At the r²SCAN level, cleavage through a sheet of C on N sites in the (100) plane of TiN (Fm-3m) (2.79 C per nm² or 1 per 4 primitive cells of the plane, neutral cell, cut between atomic planes 2.12 Å apart, with Ti and N outermost on both sides) (remark: not checked against measurements) shows a change in rigid work of separation per C atom relative to the pure crystal of 0.26 eV, a σ_max of the rigid traction–separation curve of 32.6 GPa and a change in peak cohesive stress (σ_max − σ_max,pure)/σ_max,pure of 1.6 %.